formula, symmetry, method, remark, result, lab value
rutile ZnF2, P42/mnm, HSE, -, ε∞ 2.30; optical index n 1.52; birefringence 0.031; sub-gap reflectivity R 0.042; high-frequency polarizability α∞ 2.50 Å³ per formula unit, "refractive index 1.497 (rutile, single crystal)"
Sr3V2O8, R-3m, HSE, -, ε∞ 3.45; optical index n 1.86; birefringence 0.019; sub-gap reflectivity R 0.090; high-frequency polarizability α∞ 19.6 Å³ per formula unit, -
BeAg2SiS4, "I-4, No. 82", HSE, -, ε∞ 5.53; optical index n 2.35; birefringence 0.090; sub-gap reflectivity R 0.163; high-frequency polarizability α∞ 22.0 Å³ per formula unit, -
Ba5Bi2O2, P4/mmm, HSE, -, ε∞ 8.02; optical index n 2.83; birefringence 0.238; sub-gap reflectivity R 0.229; high-frequency polarizability α∞ 51.0 Å³ per formula unit, -
Au3F8, "P2_1/c, No. 14", r2SCAN+rVV10 and HSE06, -, ε∞ 3.12; ionic permittivity 1.61; optical index n 1.77; birefringence 0.333; sub-gap reflectivity R 0.077; high-frequency polarizability α∞ 15.2 Å³ per formula unit, -
FeBaTeO6, "P312, No. 149", r2SCAN+U and HSE06, -, ε∞ 4.32; ionic permittivity 8.64; optical index n 2.08; birefringence 0.432; sub-gap reflectivity R 0.123; high-frequency polarizability α∞ 16.9 Å³ per formula unit, -
HgCr2O4, Fd-3m, r2SCAN+U and HSE06, -, ε∞ 5.10; ionic permittivity 7.18; optical index n 2.26; birefringence 0.000; sub-gap reflectivity R 0.149; high-frequency polarizability α∞ 11.3 Å³ per formula unit, -
RbFeCl4, Pnma, HSE, -, ε∞ 2.74; optical index n 1.66; birefringence 0.009; sub-gap reflectivity R 0.061; high-frequency polarizability α∞ 15.7 Å³ per formula unit, -
silver lanthanum tungstate (LaAgW2O8), "P-1, No. 2", HSE, -, ε∞ 4.21; optical index n 2.05; birefringence 0.153; sub-gap reflectivity R 0.119; high-frequency polarizability α∞ 20.5 Å³ per formula unit, -
Sr2MoO5, P1, HSE, -, ε∞ 3.26; optical index n 1.81; birefringence 0.067; sub-gap reflectivity R 0.083; high-frequency polarizability α∞ 13.5 Å³ per formula unit, -
MnGe2Te2F2, "P-4m2, No. 115", HSE, -, ε∞ 10.1; optical index n 3.18; birefringence 0.634; sub-gap reflectivity R 0.272; high-frequency polarizability α∞ 26.2 Å³ per formula unit, -
Ti8SrBa7O24, "I4mm, No. 107", HSE, -, ε∞ 4.99; optical index n 2.23; birefringence 0.098; sub-gap reflectivity R 0.145; high-frequency polarizability α∞ 70.0 Å³ per formula unit, -
Ca2Bi2O5, P21/c, r²SCAN, has imaginary modes, ε∞ 4.90; optical index n 2.21; birefringence 0.295; sub-gap reflectivity R 0.143; high-frequency polarizability α∞ 19.2 Å³ per formula unit; maximum polar LO phonon wavenumber 649 1/cm, -
calcium plumbate (Ca2PbO4), "Pbam, No. 55", HSE, -, ε∞ 3.99; optical index n 2.00; birefringence 0.106; sub-gap reflectivity R 0.111; high-frequency polarizability α∞ 11.5 Å³ per formula unit, -
fibrous red phosphorus, -, r2SCAN and r2SCAN+rVV10, -, ε∞ 7.86; ionic permittivity 0.21; optical index n 2.80; birefringence 0.701; sub-gap reflectivity R 0.225; high-frequency polarizability α∞ 3.69 Å³ per formula unit, "P (black phosphorus, Cmce): size of the birefringence 0.245 (at 520 nm); P (white, I-43m): refractive index 2.144 (at 589 nm, 298 K)"
antimony trisulfide (Sb2S3), "C2/m, No. 12", r2SCAN and r2SCAN+rVV10, -, ε∞ 8.64; ionic permittivity 38.1; optical index n 2.94; birefringence 0.771; sub-gap reflectivity R 0.242; high-frequency polarizability α∞ 24.8 Å³ per formula unit, "Sb2S3 (amorphous): refractive index 2.943 (at 800 nm, ellipsometry); Sb2S3 (phase not stated): electronic permittivity 9.5 (single crystal, along c, 90 K, far-infrared reflectivity); Sb2S3 (stibnite, Pnma): size of the birefringence 0.61 (single crystal, at 610 nm, difference of two measured principal indices)"
NbY3O7, "C222_1, No. 20", r²SCAN, -, ε∞ 4.37; ionic permittivity 22.9; optical index n 2.09; birefringence 0.042; sub-gap reflectivity R 0.125; high-frequency polarizability α∞ 18.5 Å³ per formula unit, -
Sc2O7Te2, "C2/c, No. 15", HSE, -, ε∞ 3.76; optical index n 1.94; birefringence 0.063; sub-gap reflectivity R 0.102; high-frequency polarizability α∞ 19.2 Å³ per formula unit, -
Sr5Nb4O15, P-3c1, r²SCAN, -, ε∞ 4.49; ionic permittivity 60.0; optical index n 2.12; birefringence 0.137; sub-gap reflectivity R 0.129; high-frequency polarizability α∞ 41.0 Å³ per formula unit, -
SnBa2Se2S2, "P2_1/m, No. 11", r2SCAN and r2SCAN+rVV10, -, ε∞ 5.08; ionic permittivity 10.1; optical index n 2.25; birefringence 0.057; sub-gap reflectivity R 0.149; high-frequency polarizability α∞ 29.5 Å³ per formula unit, -
thallium aluminum sulfate (TlAl(SO4)2), "P-3m1, No. 164", r²SCAN, has imaginary modes, ε∞ 2.57; optical index n 1.60; birefringence 0.005; sub-gap reflectivity R 0.054; high-frequency polarizability α∞ 14.2 Å³ per formula unit; maximum polar LO phonon wavenumber 1293 1/cm, -
W3MoSe4S4, P3m1, r2SCAN and r2SCAN+rVV10, -, ε∞ 11.6; ionic permittivity 0.13; optical index n 3.40; birefringence 1.348; sub-gap reflectivity R 0.298; high-frequency polarizability α∞ 43.1 Å³ per formula unit, -
Cs2NaUCl6, Fm-3m, r2SCAN+U and HSE06, has imaginary modes, ε∞ 2.65; optical index n 1.63; birefringence 0.000; sub-gap reflectivity R 0.057; high-frequency polarizability α∞ 27.9 Å³ per formula unit; maximum polar LO phonon wavenumber 274 1/cm, -
CrInBi2O6, "P2_1/c, No. 14", r2SCAN+U and HSE06, -, ε∞ 5.92; ionic permittivity 70.1; optical index n 2.43; birefringence 0.044; sub-gap reflectivity R 0.174; high-frequency polarizability α∞ 18.8 Å³ per formula unit, -
C6H10N4O8S2Zn, P-1, r2SCAN and r2SCAN+rVV10, -, ε∞ 2.65; ionic permittivity 1.97; optical index n 1.63; birefringence 0.158; sub-gap reflectivity R 0.057; high-frequency polarizability α∞ 25.4 Å³ per formula unit, -
TeS, "P2_12_12_1, No. 19", r2SCAN and r2SCAN+rVV10, -, ε∞ 8.69; ionic permittivity 4.45; optical index n 2.95; birefringence 0.704; sub-gap reflectivity R 0.243; high-frequency polarizability α∞ 11.1 Å³ per formula unit, -
Cu2AgPS4, "Pmn2_1, No. 31", HSE, -, ε∞ 6.70; optical index n 2.59; birefringence 0.058; sub-gap reflectivity R 0.196; high-frequency polarizability α∞ 23.1 Å³ per formula unit, -
LaCa2SbO6, "P2_1/c, No. 14", r²SCAN, -, ε∞ 3.80; ionic permittivity 28.1; optical index n 1.95; birefringence 0.047; sub-gap reflectivity R 0.103; high-frequency polarizability α∞ 16.1 Å³ per formula unit, -
Cd3Mg2TeS4, "I-4m2, No. 119", r2SCAN and r2SCAN+rVV10, -, ε∞ 5.18; ionic permittivity 3.09; optical index n 2.28; birefringence 0.044; sub-gap reflectivity R 0.152; high-frequency polarizability α∞ 35.6 Å³ per formula unit, -
WCu2O5, "C2/m, No. 12", HSE, -, ε∞ 3.81; optical index n 1.95; birefringence 0.134; sub-gap reflectivity R 0.104; high-frequency polarizability α∞ 12.4 Å³ per formula unit, -
Co2TeO3Cl2, "P2_1/m, No. 11", r2SCAN+U+rVV10 and HSE06, -, ε∞ 3.99; ionic permittivity 5.81; optical index n 2.00; birefringence 0.182; sub-gap reflectivity R 0.111; high-frequency polarizability α∞ 15.7 Å³ per formula unit, -
ZrOF2, Pca21, r2SCAN and r2SCAN+rVV10, -, ε∞ 3.19; ionic permittivity 9.70; optical index n 1.79; birefringence 0.229; sub-gap reflectivity R 0.079; high-frequency polarizability α∞ 4.93 Å³ per formula unit, -